Simulation summary

orthorhombic NbW (Cmmm) by DFT (PBEsol) => density of states within about 0.2 eV of the Fermi level 0.626 states/eV per atom, mean Fermi velocity 7.570 10⁵ m/s, Drude plasma energy (mean over directions) 8.178 eV, resistivity times mean free path, ρλ (mean over directions) 6.702 10⁻¹⁶ Ω m²
Ga2BP3 (Cmc21), -0.75% uniaxial strain along [010] by DFT (PBEsol) (remark: without LO-TO splitting) => highest zone-center phonon frequency 708 cm⁻¹
tetragonal CaMgAg (I4mm) by DFT (r2SCAN) => density 3.913 g/cm³, mean distance to the nearest neighbour 2.975 Å, lattice constant a 3.577 Å, lattice constant c 11.42 Å, mean distance from the Ag site to its 12 nearest neighbours 3.216 Å
tetragonal K2NaZnF6 (I4/m) by hybrid DFT (HSE06) => formation energy -2.39 eV per atom
cubic CoPtGe (F-43m) by DFT (LDA) => lowest optical phonon at the zone centre (negative if imaginary) 200.3 cm⁻¹
hexagonal SrZnSi (P63/mmc) by rev-vdW-DF2 (remark: without LO-TO splitting) => highest zone-center phonon frequency 281 cm⁻¹
trigonal NaSrInF6 (P312) by PET-MAD-S 1.6 (machine-learned potential) => formation energy -3.35 eV per atom
hexagonal Ba2CuAu (P63/mmc) by PET-OMAD-S (machine-learned potential) => shear modulus (Hill average) 21.38 GPa, Young's modulus (Hill average) 49.17 GPa, elastic constant C11 47.78 GPa, elastic constant C12 21.77 GPa, elastic constant C13 -2.55 GPa, elastic constant C33 82.35 GPa
MgNi2Al (P63/mmc) by MACE-MPA-0 (machine-learned potential) => lowest optical phonon at the zone centre (negative if imaginary) 98.67 cm⁻¹
cubic MgLa3O (Pm-3m) by DFT (r2SCAN) => lowest optical phonon at the zone centre (negative if imaginary) 76.17 cm⁻¹
trigonal Ge6SiC (P3m1), +1.5% biaxial (0001) strain at constant perpendicular cell length by hybrid DFT (HSE06) => density of states within about 0.2 eV of the Fermi level 0.064 states/eV per atom, energy relative to the unstrained cell 5.717 meV/atom, mean in-plane stress, positive in tension 2.966 GPa
rhombohedral KN3 (R-3m) by hybrid DFT (HSE06) => calculated smallest direct gap 5.657 eV